DFT results

Compound & Space group & Case & Functional & Result \\
\hline
AlPt$_{4}$ & I4/m, no. 87 & - & MS-PBEl & theoretical band gap 0.00 eV \\
FeMgLiO$_{3}$ & Imm2, no. 44 & [001] axis strained by +1.5%, remaining dimensions unchanged & PBEsol+DMFT & largest lasting moment of a d shell in the paramagnet 4.706 μB; largest instantaneous moment of a d shell 4.732 μB \\